Calculations on Cd2HgSe3 [Cc] with HSE06 yield a unit-cell edge length a of 7.538 Å, a length of lattice vector b of 13.06 Å, a lattice parameter c of 7.542 Å, a ρ_calc of 6.287 g/cc, a ⟨dNN⟩ of 2.662 Å and a β angle of the conventional unit cell of 109.5 °.
With r2SCAN+rVV10, we obtain for TaMoSe₂Te₂ [P3m1] (+0.8% biaxial strain in the (0001) plane) a unit-cell edge length a of 3.524 Å, a lattice parameter c of 13.56 Å, a ρ_calc of 7.861 g/cc, a ⟨dNN⟩ of 2.637 Å, a minimum distance from Mo to its nearest neighbors of 2.569 Å and a longest Mo–X distance (X = first-shell neighbor) of 2.727 Å.
With HISS, we obtain for Zr2Sn3S10 [P-3m1] a theoretical band-gap energy of 2.2 eV.
Calculations on TaW₂CN₂ [Cm] with HSEsol yield a theoretical band-gap energy of 0.0 eV.
With r²SCAN, we obtain for Cd₃PBrI₂ [Pm] (+1.5% uniaxial strain along [010], other dimensions held) (remark: without LO-TO splitting) a highest phonon wavenumber at q = 0 (without LO–TO splitting) of 337 cm⁻¹.
Calculations on α-Mg₃Sb₂ (+0.5% uniaxial strain along [0001]) with r²SCAN yield a strain energy Es of 0.160 meV per atom and a stress along the uniaxial loading direction (positive for tension) of 0.399 GPa.
With PBEsol, we obtain for Ti₄Zn [I4/mmm] (+2.4% biaxial strain in the (100) plane) a lowest zone-centre optic mode frequency (negative when imaginary) of 95.34 cm⁻¹.
Calculations on Al₃BN₂P₂ [P3m1] with TM yield a density of states within about 0.2 eV of the Fermi energy of 0.067 states/eV per atom.
Calculations on cubic TiC (-0.75% uniaxial strain along [001]) with GFN1-xTB (tight binding) (remark: without LO-TO splitting) yield a highest phonon wavenumber at q = 0 (without LO–TO splitting) of 404 cm⁻¹.
With HSE06, we obtain for Cs₃TaO₂S₂ [Imm2] (at 1.5 GPa) a theoretical direct band gap of 4.374 eV.
Calculations on TiVPd8 [P4/m] with LDA (remark: doubtful: it includes the strain energy of another functional's geometry) yield an energy of mixing ΔE_mix (reference states: TiPd₄ and VPd₄, both in space group I4/m) of 13.34 meV per atom.
Calculations on TaGa₂F₈ [C2/m] with r2SCAN+rVV10 yield a density of states within about 0.4 eV of the Fermi energy of 0.053 states/eV per atom.
Calculations on YTeF [P6̄m2] with LDA yield a volume per atom of 20 Å³ per atom.
Calculations on ordered Ga₀.₆Al₀.₄As₀.₈Sb₀.₂ [R3m] with HSE06 yield a theoretical direct band gap of 0.636 eV.
Calculations on IrPt₇ [Fm3̄m] with LDA yield a theoretical band-gap energy of 0.0 eV.
With WC, we obtain for spinel MnV₂O₄ (on the lattice of ZnV2O4) a theoretical band-gap energy of 0.0 eV.